First-principles data

hydroxylated α-Al2O3(0001) slab bearing 15.3 bridging OH per square nanometer of surface, band of the bend of OH bonded to two Al (the 3rd highest in wavenumber of 3 such; one mode per cell) at the reacting site before the step O-H* + SiMe2(NMe2)2 → O-SiMe2(NMe2)* + HNMe2, 1.4 nm² cell
functional: PBEsol
remark: such values missed their lab check in r2SCAN+rVV10; less sure, as it couples to atoms that were held
vibrational frequency in the harmonic approximation: 738 1/cm